quartz (SiO₂) (space group P3₂21), carbon–fluorine complex (C_Si–F_O), charge 0, spin 1/2, about C1 symmetry, nucleus: O with 1 C at 1.36 Å and 1 Si at 1.64 Å, 1.36 Å from the atom with the most spin
functional: HSE06
isotropic hyperfine interaction with the oxygen-17 nucleus: -13.4 MHz
anisotropic ¹⁷O hyperfine coupling constant b (A∥ = a + 2b): -17.2 MHz
¹⁷O quadrupolar coupling constant CQ: -9.24 MHz
quadrupolar asymmetry parameter ηQ: 0.42
Voronoi atomic spin population ρ: 0.090 electrons
s-orbital spin population in the atom's PAW sphere: 0.002 electrons